Within AM05, the strontium magnesium sulfide Sr4MgS5 (I4/mmm) is found to have a hole effective mass mh* harmonically averaged over directions of 0.612 m_0. Fe3Si4 (C2/m) (spins ferromagnetic) was studied in r2SCAN, where its lattice parameter along the a axis equals 11.04 Å, its unit-cell parameter b equals 3.692 Å, its cell parameter along the c axis equals 4.682 Å, its mass density equals 5.075 g cm⁻³, its mean NN distance equals 2.354 Å and its β (conventional cell) equals 106.3 degrees.